DFT results

HfO2 (Pca21), (C_O + Si_Hf) complex, charge -1, spin 1/2, on the O site with 4 Hf at a mean 2.18 Å, about C1 symmetry, nucleus: O with 4 Hf at 2.11 to 2.29 Å, 2.75 Å from the atom with the most spin by HSE06 (remark: this charge is never the stable one; the electron may be partly the host's own) → isotropic part of the ¹⁷O hyperfine tensor -13.2 MHz, anisotropic ¹⁷O hyperfine coupling constant b (A∥ = a + 2b) -4.60 MHz, spin-up minus spin-down electron count in the atom's Voronoi cell 0.034 electrons, s-orbital spin population in the atom's PAW sphere 0.002 electrons, integrated p spin density inside the atomic PAW sphere 0.020 electrons
α-Al2O3 (R-3c), (Hf_Al + V_Al) complex, charge 0, spin 1, about C1 symmetry, nucleus: O with 3 Al at 1.87 to 1.93 Å, 3.26 Å from the atom with the most spin by r²SCAN on HSE06 geometries (remark: in a test radical the isotropic part was over 25% off the all-electron value) → isotropic part of the ¹⁷O hyperfine tensor -46.0 MHz, anisotropic ¹⁷O hyperfine coupling constant b (A∥ = a + 2b) -56.0 MHz